Within r2SCAN+U+rVV10, BaAg2MnBr8 (space group P-1, triclinic) is found to have a mh* (8° from b) of 4.3 m_0 and a hole eff. mass (21° from [101]) of 9.1 m_0.
Na3Ag3CoCl8 (space group R-3m, rhombohedral) was studied in r2SCAN+U, where its ab-plane hole mass equals 6.4 m_0 and its mh* (∥ c) equals 2.2 m_0.
Rb2LiAlBi2 (space group Ibam) was studied in r2SCAN+rVV10, where its m*h,a equals 0.46 m_0, its mh* (∥ c) equals 0.63 m_0 and its hole eff. mass (b direction) equals 11 m_0.
Within r2SCAN+U, Bi2MnInO6 (space group P1, triclinic) is found to have a hole effective mass at 6° from the normal to the ab plane of 0.88 m_0, a hole band mass in a direction inclined at 7° to [100] of 4.0 m_0 and a mh* (2° from b) of 5.1 m_0.
Within r2SCAN+rVV10, SiAs2 (space group C2/m, monoclinic) is found to have an effective mass of holes at 15° to the bc-plane normal of 0.20 m_0, a hole eff. mass (b direction) of 1.0 m_0 and a hole eff. mass (15° from c) of 1.5 m_0.
Within r2SCAN, CdVSbO6 (space group P-31c, trigonal) is found to have an ab-plane hole mass of 2.8 m_0 and a mh* (∥ c) of 2.0 m_0.
Within r2SCAN+rVV10, C12H15F3N4O2Sn (space group P-1, triclinic) is found to have an effective mass of holes at 6° to the bc-plane normal of 5.9 m_0, a hole eff. mass (6° from [011]) of 11 m_0 and a hole eff. mass (18° from [01−1]) of 41 m_0.
Na2BaInF8 (space group P2/m, monoclinic) was studied in r2SCAN, where its hole eff. mass (b direction) equals 12 m_0, its effective mass of holes at 14° to the bc-plane normal equals 13 m_0 and its hole eff. mass (14° from c) equals 33 m_0.